Computed values

Calculations on the (11-20) surface plane of NiCo2Ru (P-6m2, #187) (3.8 Å thick layer) with r2SCAN yield a density of states N(E) averaged over approximately EF ± 0.2 eV of 1.013 states/eV per atom, a spin polarization around the Fermi energy of -49.78 % and a max. atomic spin moment ms of 2.220 μB.

Calculations on the (10-10) surface plane of ZnHgO2 (R-3m, #166) (5.5 Å thick layer) with SevenNet-0 (machine-learned potential) yield a surface energy γ of 0.37 J/m2.